Simulation summary

Zr-Al compound ZrAl₅ (Cmmm) / r2SCAN (remark: elastically unstable) / ρ 3.71 g/cm³
platinum titanium selenide (PtTi₂Se₆) (C2/m) / r2SCAN+rVV10 / ρ 6.23 g/cm³
MnSbF₂ (R3̄m) / r2SCAN+U+rVV10 (remark: elastically unstable) / ρ 4.49 g/cm³
La-Mg-Pd-Sn compound LaMgPdSn₂ (I4̄m2) / r2SCAN / ρ 6.98 g/cm³
magnesium gallium vanadium oxide (MgGaVO₄) (Imma) / r2SCAN+U / ρ 4.82 g/cm³
barium gold telluride (BaAu₂Te₂) (I4₁/amd) / r2SCAN+rVV10 / ρ 7.58 g/cm³
Pr-Ga compound Pr₅Ga₃ (I4/mcm) / r2SCAN / ρ 6.66 g/cm³
uranium titanium germanide (U₃TiGe₅) (P6₃/mcm) / r2SCAN / ρ 10.2 g/cm³
In5GaF8 (I-4) / r2SCAN / ρ 4.74 g/cm³
copper magnesium fluoride (CuMg₂F₆) (P4₂/mnm) / r2SCAN / ρ 3.81 g/cm³
strontium yttrium copper sulfide (SrYCuS₃) (Cmcm) / r2SCAN (remark: elastically unstable) / ρ 4.27 g/cm³
barium strontium indium oxide (BaSr₂In₂O₆) (I4/mmm) / r2SCAN / ρ 5.84 g/cm³
barium zincate (Pna2₁) / r2SCAN / ρ 5.71 g/cm³
LiVO(PO₄)·2H₂O (Cmce) / r2SCAN+U / ρ 2.65 g/cm³
ZrP2O7 (Pnnm) / r2SCAN / ρ 2.81 g/cm³ [observed: ZrP2O7 (Pa-3): density = 3.195 g/cm³ (X-ray)]
Ba-Ca-Zn compound Ba₂CaZn₂ (P4/mbm) / r2SCAN / ρ 3.99 g/cm³
In-Sn-Bi compound In₃Sn₂Bi₂ (Immm) / r2SCAN+rVV10 (remark: elastically unstable) / ρ 8.35 g/cm³
Sc-Co-Ru compound Sc₂Co₃Ru (R3̄m) / r2SCAN (remark: elastically unstable) / ρ 7.02 g/cm³
Mg-Sn compound Mg₂Sn₅ (P4/mbm) / r2SCAN / ρ 6.00 g/cm³
C₅H₁₂BaCl₂O₁₁P₂ (C2/m) / r2SCAN+rVV10 / ρ 2.33 g/cm³
copper gold aluminum antimonide (Cu₂Au₄AlSb) (R3̄m) / r2SCAN (remark: elastically unstable) / ρ 12.9 g/cm³
indium niobium sulfide (InNbS₂) (P6̄m2) / r2SCAN / ρ 5.60 g/cm³
Ba3ZnAl4 (Pmmn) / r2SCAN / ρ 3.86 g/cm³
strontium magnesium osmium oxide (Sr₂MgOsO₆) (I4/m) / r2SCAN / ρ 6.61 g/cm³
zinc indium aluminum fluoride (ZnInAlF₆) (Imma) / r2SCAN / ρ 4.21 g/cm³
Mg2MnTaN4 (P2/m) / r2SCAN / ρ 6.97 g/cm³
Sc5In2Si2 (Cmce) / r2SCAN / ρ 4.43 g/cm³
Ca-Mg-Cu compound Ca₂Mg₂Cu (Ibam) / r2SCAN (remark: elastically unstable) / ρ 2.39 g/cm³
copper cobalt tin sulfide (Cu₂CoSn₃S₈) (R3̄m) / r2SCAN / ρ 4.88 g/cm³
Ni-Pt compound Ni₅Pt₄ (I4/mmm) / r2SCAN / ρ 15.4 g/cm³
Sc₂At₃ (C2/m) / r2SCAN+rVV10 / ρ 6.53 g/cm³ / ΔH_f (incl. SOC) -0.809 eV per atom
zinc nickel oxide (Zn₂NiO₄) (Imma) / r2SCAN+U / ρ 5.94 g/cm³